First-principles data

| compound | case | functional | remark | binding energy E$_b$ of the zinc 2p3/2 level with respect to the vacuum level of the surface without adsorbates (calibrated to one measured line) [eV] |
|---|---|---|---|---|
| OH- and H-passivated Ge(100)-2×1 (one of each per dimer, OH lining one side of the row and H the other) | Zn atom (in C2H5Zn; bonded to C, and to 2 O of the surface) of the adsorbed product of the step O-H* + ZnEt2 → O-ZnEt* + C2H6, at a coverage of 0.78/nm² | r2SCAN ΔSCF on r2SCAN+rVV10 geometries | its lab check passed, but had no case like this; its calibration, in a metal, may not carry over; the product may have lower forms | 1026.63 |
| hydroxylated wurtzite ZnO(0001) with a bridging OH density of 5.6 × 10¹⁴ cm⁻² | surface Zn atom (bonded to 4 O, and to I of the adsorbate; 1.1 Å below the adsorbate-free surface's top heavy atom) beside the adsorbed product of the step O-H* + SnI4 → O-SnI3* + HI, at a coverage of 0.92/nm² | PBEsol ΔSCF on r2SCAN+rVV10 geometries | its lab check passed, but had no case like this; the slab has an unscreened polarization field; the slab's own field lowers the top's lines by roughly 0.2 eV against the substrate's; its calibration, in a metal, may not carry over; the product may have lower forms | 1024.39 |
| bare zinc-blende ZnS(110) | surface Zn atom (bonded to 3 S, and to Br of the adsorbate; 0.1 Å below the adsorbate-free surface's top heavy atom) beside reacted HBr (split into Br (on Zn) and H (on S)), at a coverage of 0.82/nm² | HSE06 ΔSCF on r2SCAN+rVV10 geometries | its lab check passed, but had no case like this; its calibration, in a metal, may not carry over; other products may be lower | 1026.87 |
| bare InAs(110) | Zn atom (in C2H5Zn; bonded to C, and to As of the surface) of the adsorbed product of the step ZnEt2 → ZnEt* + Et*, coverage 0.64 per nm² | r2SCAN ΔSCF on r2SCAN+rVV10 geometries | its lab check passed, but had no case like this; its calibration, in a metal, may not carry over; the product may have lower forms | 1027.28 |